DFT results

[PW91] Cs6OCl4 (R-3c), +2% biaxial strain in the (0001) plane: theoretical smallest direct gap = 2.014 eV
[vdW-DF2] hexagonal HfZrWC (No. 187), cell parameters taken from HfTiWC: theoretical band gap = 0.0 eV
[HSE06@PBE] orthorhombic RbNa₅S₆ (No. 38): theoretical smallest direct gap = 2.845 eV
[GGA-PBEsol] β-cobalt, ε_[110] = -1%, uniaxial: theoretical band gap = 0.0 eV [measured: unstrained Co (A1, Fm-3m): band gap = 0 eV (metallic, no gap)]
[HSEsol] ordered In₀.₅Ga₀.₅S, 2D slab: theoretical band gap = 2.7 eV
[MACE-MPA-0 (machine-learned potential)] hexagonal Au₄CuAl₅ (No. 187) (remark: doubtful: it relaxed to a cell whose proportions differ from the given one's by over 8%): bulk modulus = 91 GPa
[GGA-PBE] orthorhombic GeZrO₄ (No. 50), cell parameters taken from HfZrO₄: mean electron mass = 0.50 electron masses
[r²SCAN+D4] orthorhombic CuSiO₃ (copper metasilicate) (No. 31), at 1 GPa: density of states within about 0.2 eV of the Fermi level = 0.294 states/eV per atom
[GGA-PBE] α-zirconium (No. 194) (remark: without LO-TO splitting): top optical phonon = 150 cm⁻¹
[r²SCAN+rVV10] tetragonal KLaSn₂O₆ (No. 123), (110) biaxial strain, ε = +2%: volume = 14 Å³ per atom
[EAM (force field)] orthorhombic TiMo₃ (No. 65) (remark: without LO-TO splitting): top optical phonon = 292 cm⁻¹
[HSE06@PBE] orthorhombic Cs₃KRb₂Cl₃Br₃ (No. 35), (010) biaxial strain, ε_∥ = +3.6%, ε_⊥ = 0: theoretical band gap = 5.1 eV
[LAK] alpha-chromia, (0001) biaxial strain, ε = +1%: net moment = 0.0 μB per atom
[revPBE] Cd2Zn2Se3Te (Pmm2), +1.2% shear strain between [001] and [010]: theoretical smallest direct gap = 0.504 eV
[MACE-MPA-0 (machine-learned potential)] Ta6NbC7 (Immm): volume = 11 Å³ per atom
[r2SCAN meta-GGA] triclinic ordered Si₁.₅Sn₀.₂₅Ge₀.₂₅C (No. 1): density of states within about 0.4 eV of the Fermi level = 0.188 states/eV per atom